Calculations on Pd₄DyLi (F4̄3m) with LDA yield an electronic density of states near the Fermi level (within about 0.2 eV) of 3.098 states/eV per atom, a spin polarization near the Fermi level of -80.51 % and a max. atomic spin moment ms of 4.699 Bohr magnetons. With PBE, we obtain for Ag₄Zr₃Ge₂ (P6̄2m) an electronic density of states near the Fermi level (within about 0.2 eV) of 0.456 states/eV per atom. Calculations on a nanosheet of WTaS₄ (+1.5% biaxial strain in its plane) with PBE yield an electronic density of states near the Fermi level (within about 0.2 eV) of 0.382 states/eV per atom. With PBE, we obtain for PtMoTi₂Si₄ (Pm) (at 4 GPa) an electronic density of states near the Fermi level (within about 0.2 eV) of 0.462 states/eV per atom.